DFT results

reaction Ru(PF3)5(g) + 3 CH3CH2I(g) + 15 H2(g) → Ru(s) + 3 C2H4(g) + 5 PH3(g) + 15 HF(g) + 3 HI(g) by optB88-vdW//rev-vdW-DF2 (remark: this method missed its lab check, putting depositions too far uphill) → ΔE_elec of reaction 13.35 eV, reaction Gibbs energy at 200 °C with all gaseous species at partial pressures of 1 bar 7.42 eV, reaction Gibbs energy at 300 °C with all gaseous species at partial pressures of 1 bar 6.09 eV, reaction Gibbs energy at 400 °C with all gaseous species at partial pressures of 1 bar 4.80 eV
reaction 2 MoO2Cl2(g) → Mo(s) + MoCl4(g) + 2 O2(g) by rev-vdW-DF2 (remark: this method missed its lab check, putting depositions too far uphill) → ΔE_elec of reaction 10.25 eV, reaction Gibbs energy at 200 °C with all gaseous species at partial pressures of 1 bar 9.51 eV, reaction Gibbs energy at 300 °C with all gaseous species at partial pressures of 1 bar 9.36 eV, reaction Gibbs energy at 400 °C with all gaseous species at partial pressures of 1 bar 9.21 eV
reaction RhH(CO)4(g) + 9/4 O2(g) → Rh(s) + 4 CO2(g) + 1/2 H2O(g) by optB88-vdW//rev-vdW-DF2 (remark: this method missed its lab check, putting depositions too far uphill) → ΔE_elec of reaction -11.61 eV, reaction Gibbs energy at 200 °C with all gaseous species at partial pressures of 1 bar -11.73 eV, reaction Gibbs energy at 300 °C with all gaseous species at partial pressures of 1 bar -11.80 eV, reaction Gibbs energy at 400 °C with all gaseous species at partial pressures of 1 bar -11.86 eV
reaction Ir(EtCp)(chd)(g) + 9/4 CH3OH(g) → Ir(s) + 13/2 C2H4(g) + 9/4 CO(g), chd: 1,3-cyclohexadiene by rev-vdW-DF2 (remark: this method missed its lab check, putting depositions too far uphill) → ΔE_elec of reaction 4.66 eV, reaction Gibbs energy at 200 °C with all gaseous species at partial pressures of 1 bar -0.31 eV, reaction Gibbs energy at 300 °C with all gaseous species at partial pressures of 1 bar -1.23 eV, reaction Gibbs energy at 400 °C with all gaseous species at partial pressures of 1 bar -2.14 eV